Calculated properties

compound; space group; theory; V/N [Å^3/atom]
HfFeCoGa; F-43m, #216; revTPSS; 13.0